Computed values

Within PET-MAD-S 1.6 (machine-learned potential), AsNiPd (space group No. 189) (uniaxial strain ∥ [11-20]: +1.2%) is found to have an energy relative to the unstrained structure of 0.617 meV atom⁻¹ and a uniaxial stress (+ tensile, − compressive) of 1.209 GPa.
NbTi3O8 (space group P2/m) (+4.5% shear strain between [010] and [001]) was studied in PET-OMAD-S (machine-learned potential), where its energy relative to the unstrained structure equals 7.121 meV atom⁻¹ and its shear component of the stress tensor equals 4.738 GPa.